First-principles data

Ru$_3$W in Pmmm was studied in GGA-PBEsol, where its ρ equals 14.49 g/cm^3, its average nearest-neighbor distance ⟨d$_{NN}$⟩ equals 2.671 Å, its length of lattice vector a equals 2.714 Å, its length of lattice vector b equals 3.781 Å, its cell length c equals 5.440 Å and its mean bond length between the Ru site and its 8 nearest neighbours equals 2.684 Å.
Ge$_2$S$_3$Se in P3m1 was studied in PBE+D3(BJ), where its ρ equals 4.439 g/cm^3, its average nearest-neighbor distance ⟨d$_{NN}$⟩ equals 2.446 Å, its length of lattice vector a equals 3.456 Å and its mean bond length between the Ge site and its 6 nearest neighbours equals 2.455 Å.
Within r2SCAN+D3(BJ), AuF in I4/mmm is found to have a ρ of 11.55 g/cm^3, an average nearest-neighbor distance ⟨d$_{NN}$⟩ of 2.424 Å, a length of lattice vector a of 3.415 Å and an average first-shell bond length around the Au site of 2.424 Å.
Within GGA-PBEsol, BiAu$_2$Ag in F$\bar{4}$3m is found to have a ρ of 14.77 g/cm^3, an average nearest-neighbor distance ⟨d$_{NN}$⟩ of 2.960 Å, a length of lattice vector a of 6.837 Å and a mean bond length between the Bi site and its 8 nearest neighbours of 2.960 Å.
Within rev-vdW-DF2, PbSnZnS3 in P3m1 is found to have a ρ of 5.880 g/cm^3, an average nearest-neighbor distance ⟨d$_{NN}$⟩ of 2.661 Å, a length of lattice vector a of 3.945 Å, a cell length c of 10.21 Å and a mean bond length between the S site and its 3 nearest neighbours of 2.661 Å.
Within GGA-PBEsol, CaF2-type Ga$_2$Pt is found to have a ρ of 10.64 g/cm^3, an average nearest-neighbor distance ⟨d$_{NN}$⟩ of 2.569 Å, a length of lattice vector a of 5.932 Å and a mean bond length between the Ga site and its 4 nearest neighbours of 2.569 Å. Experiment gives it a = 5.92 Å (fluorite, 298 K).
Zn$_3$SeTe$_2$ in P3m1 was studied in r²SCAN, where its ρ equals 5.516 g/cm^3, its average nearest-neighbor distance ⟨d$_{NN}$⟩ equals 2.549 Å, its length of lattice vector a equals 4.213 Å, its cell length c equals 20.77 Å and its mean bond length between the Zn site and its 4 nearest neighbours equals 2.587 Å.
Ge2Sn5C in Pm was studied in GGA-PBE, where its ρ equals 5.588 g/cm^3, its average nearest-neighbor distance ⟨d$_{NN}$⟩ equals 2.410 Å, its length of lattice vector a equals 7.428 Å, its length of lattice vector b equals 4.236 Å, its cell length c equals 7.532 Å and its lattice angle β of the conventional cell equals 109.7 deg.
MoWB$_4$ in P6$_3$mc was studied in GGA-PBEsol, where its ρ equals 9.878 g/cm^3 and its average nearest-neighbor distance ⟨d$_{NN}$⟩ equals 1.932 Å.
SnSe2 in I-42d was studied in GGA-PBE, where its ρ equals 4.429 g/cm^3, its average nearest-neighbor distance ⟨d$_{NN}$⟩ equals 2.577 Å, its length of lattice vector a equals 6.295 Å, its cell length c equals 10.47 Å and its mean bond length between the Sn site and its 4 nearest neighbours equals 2.577 Å. In experiments on SnSe2 (trigonal, P-3m1), the density is 6.01 g/cm³.
Within rVV10, ScNbZr2H6 in Amm2 (at 1.5 GPa) is found to have a ρ of 5.265 g/cm^3, an average nearest-neighbor distance ⟨d$_{NN}$⟩ of 1.981 Å and an average first-shell bond length around the H site of 2.203 Å.
Ag2CdIn2S5 in P3m1 was studied in PBE+D3(BJ), where its ρ equals 4.677 g/cm^3, its average nearest-neighbor distance ⟨d$_{NN}$⟩ equals 2.464 Å, its length of lattice vector a equals 4.085 Å and its average first-shell bond length around the Cd site equals 2.496 Å.
HfO$_2$ in Pca2$_1$ was studied in GGA-PBE, where its ρ equals 10.35 g/cm^3, its average nearest-neighbor distance ⟨d$_{NN}$⟩ equals 2.068 Å, its length of lattice vector a equals 5.268 Å, its length of lattice vector b equals 5.048 Å, its cell length c equals 5.079 Å and its minimum distance from Hf to any other atom equals 2.039 Å. Measurements on HfO2 (phase not stated) find a density of 10.2 g/cm³.
Within rev-vdW-DF2, W3TiSe5Te3 in P3m1 is found to have a ρ of 8.416 g/cm^3, an average nearest-neighbor distance ⟨d$_{NN}$⟩ of 2.615 Å, a length of lattice vector a of 3.413 Å, a cell length c of 26.94 Å and a mean bond length between the Ti site and its 6 nearest neighbours of 2.652 Å.
Within GGA-PBE, GaMn$_3$N in Pm$\bar{3}$m (spins alternating (111) planes) is found to have a ρ of 7.476 g/cm^3 and an average nearest-neighbor distance ⟨d$_{NN}$⟩ of 2.053 Å.
Within GGA-PBEsol, CoTa in P$\bar{6}$m2 is found to have a ρ of 14.09 g/cm^3, an average nearest-neighbor distance ⟨d$_{NN}$⟩ of 2.629 Å, a length of lattice vector a of 2.808 Å, a cell length c of 4.139 Å and a mean bond length between the Ta site and its 6 nearest neighbours of 2.629 Å.
Within GGA-PBE, VTiO$_3$ in R$\bar{3}$ (remark: not the ground state) is found to have a ρ of 4.732 g/cm^3, an average nearest-neighbor distance ⟨d$_{NN}$⟩ of 1.987 Å, a length of lattice vector a of 5.040 Å, a cell length c of 14.05 Å and a mean bond length between the V site and its 6 nearest neighbours of 2.040 Å.
Within GGA-PBEsol, La4Bi3 in I-43d is found to have a ρ of 8.528 g/cm^3, an average nearest-neighbor distance ⟨d$_{NN}$⟩ of 3.251 Å, a length of lattice vector a of 9.729 Å and a mean bond length between the Bi site and its 8 nearest neighbours of 3.371 Å.
GeSc$_2$Se$_2$Te$_2$ in Imm2 was studied in GGA-PBE, where its ρ equals 5.106 g/cm^3, its average nearest-neighbor distance ⟨d$_{NN}$⟩ equals 2.716 Å, its length of lattice vector a equals 5.666 Å, its length of lattice vector b equals 5.806 Å, its cell length c equals 11.38 Å and its mean bond length between the Sc site and its 6 nearest neighbours equals 2.846 Å.
Within GGA-PBE, Fe3TeO6 in R3 is found to have a ρ of 5.720 g/cm^3, an average nearest-neighbor distance ⟨d$_{NN}$⟩ of 2.008 Å, a length of lattice vector a of 5.294 Å, a cell length c of 14.03 Å and a mean bond length between the Fe site and its 6 nearest neighbours of 2.091 Å.
Ti$_2$N in P$\bar{3}$m1 was studied in GGA-PBEsol, where its ρ equals 5.024 g/cm^3, its average nearest-neighbor distance ⟨d$_{NN}$⟩ equals 2.072 Å, its length of lattice vector a equals 2.971 Å, its cell length c equals 4.746 Å and its mean bond length between the N site and its 6 nearest neighbours equals 2.072 Å. When Ti2N (P42/mnm) is measured, the density is 4.91 g/cm³ (X-ray density).
Hf$_2$LaKO$_6$ in Amm2 (started as Cm) was studied in GGA-PBE, where its ρ equals 7.430 g/cm^3, its average nearest-neighbor distance ⟨d$_{NN}$⟩ equals 2.192 Å, its length of lattice vector a equals 8.299 Å, its length of lattice vector b equals 5.811 Å, its cell length c equals 5.848 Å and its minimum distance from Hf to any other atom equals 2.049 Å.
Within GGA-PBEsol, TiTa in R-3m is found to have a ρ of 10.88 g/cm^3, an average nearest-neighbor distance ⟨d$_{NN}$⟩ of 2.910 Å, a length of lattice vector a of 2.915 Å, a cell length c of 14.24 Å and a minimum distance from Ti to any other atom of 2.910 Å.
Within PBE+D3(BJ), ReVS4 in P-6m2 is found to have a ρ of 6.251 g/cm^3, an average nearest-neighbor distance ⟨d$_{NN}$⟩ of 2.362 Å, a length of lattice vector a of 3.133 Å, a cell length c of 11.42 Å and a mean bond length between the Re site and its 6 nearest neighbours of 2.394 Å.
Within r2SCAN+rVV10, GaB$_2$N$_3$ in Cmcm is found to have a ρ of 3.769 g/cm^3, an average nearest-neighbor distance ⟨d$_{NN}$⟩ of 1.504 Å, a length of lattice vector a of 2.670 Å, a length of lattice vector b of 14.53 Å, a cell length c of 6.059 Å and a mean bond length between the Ga site and its 3 nearest neighbours of 1.798 Å.
HfTiSi$_2$ in Pmmm was studied in GGA-PBEsol, where its ρ equals 7.533 g/cm^3, its average nearest-neighbor distance ⟨d$_{NN}$⟩ equals 2.678 Å, its length of lattice vector a equals 3.734 Å, its length of lattice vector b equals 3.839 Å, its cell length c equals 4.345 Å and its mean bond length between the Hf site and its 12 nearest neighbours equals 2.814 Å.
InAgNi in P6$_3$/mmc was studied in GGA-PBE, where its ρ equals 9.190 g/cm^3, its average nearest-neighbor distance ⟨d$_{NN}$⟩ equals 2.696 Å, its length of lattice vector a equals 4.581 Å, its cell length c equals 5.595 Å and its mean bond length between the Ag site and its 11 nearest neighbours equals 2.862 Å.
Within PBE+D3(BJ), matlockite-type BiOCl is found to have a ρ of 7.731 g/cm^3, an average nearest-neighbor distance ⟨d$_{NN}$⟩ of 2.576 Å, a length of lattice vector a of 3.907 Å, a cell length c of 7.328 Å and a mean bond length between the Cl site and its 17 nearest neighbours of 3.428 Å. As measured, BiOCl (P4/nmm) has a density of 7.72 g/cm³ (bismoclite) and a = 3.887, c = 7.354 Å (bismoclite).
Al$_2$ScLaO$_6$ in Fm$\bar{3}$m was studied in GGA-PBEsol, where its ρ equals 5.476 g/cm^3, its average nearest-neighbor distance ⟨d$_{NN}$⟩ equals 2.003 Å, its length of lattice vector a equals 7.398 Å and its mean bond length between the Sc site and its 12 nearest neighbours equals 2.616 Å.
Within GGA-PBEsol, Cd$_2$Ca in Imma is found to have a ρ of 5.804 g/cm^3, an average nearest-neighbor distance ⟨d$_{NN}$⟩ of 2.989 Å, a length of lattice vector a of 4.897 Å, a length of lattice vector b of 7.409 Å and a mean bond length between the Cd site and its 4 nearest neighbours of 2.882 Å.
Within GGA-PBE, IrCu5 in R-3m is found to have a ρ of 10.38 g/cm^3, an average nearest-neighbor distance ⟨d$_{NN}$⟩ of 2.437 Å, a length of lattice vector a of 4.370 Å, a cell length c of 14.80 Å and a mean bond length between the Ir site and its 8 nearest neighbours of 2.531 Å.
Ga$_4$Mn in Im$\bar{3}$m (+2.4% biaxial strain in the (001) plane) was studied in GGA-PBEsol, where its ρ equals 6.325 g/cm^3, its average nearest-neighbor distance ⟨d$_{NN}$⟩ equals 2.424 Å, its shortest Mn–neighbor distance in the first coordination shell equals 2.424 Å, its largest Mn–ligand distance in the first coordination shell equals 2.424 Å and its strain component in the direction normal to (001) equals -1.427 %.